Calculated properties

formula, symmetry, case, functional, remark, result
α-cristobalite SiO2(101) with 4.9 single silanols per nm², -, "C atom (in a molecule with no bond to the surface; bonded to 2 H, C and S) of intact adsorbed BuSH, coverage 0.61 per nm²", r²SCAN on r²SCAN+rVV10 geometries, -, "Bader charge of C (ground state) -0.11 e; Bader charge of C (with the core hole, counting its charge) -1.08 e; adsorbate's gain of Bader electrons with the core hole (which overstates the charge transfer) 0.08"
trigonal Pd2Al3, #164, Al–vacancy pair on the Pd sublattice, PBEsol, the same calculation in r2SCAN missed its lab check on diffusion in compounds, effective formation energy (stoichiometric crystal at 300 °C) 1.28 eV
Cu(111) with adsorbed cyclo-C(O)CH2CHCHCHCH2CH2CH, -, -, rev-vdW-DF2, -, shortest bond from adsorbate O to surface Cu 2.08 Å; shortest bond from adsorbate C to surface Cu 2.11 Å; O-C bond length within the adsorbate 1.32 Å; longest C-C bond length within the adsorbate 1.52 Å
monoclinic (P21/c) ZrO2 with Si on 3.12% of the cation sites and uncompensated vacancies on 1.56% of the O sites, -, "stress-free, one quasi-random Zr31SiO63 cell", LDA, not checked against measurements, shortest edge of the pseudocubic cell 5.077 Å; middle edge of the pseudocubic cell 5.155 Å; longest edge of the pseudocubic cell 5.248 Å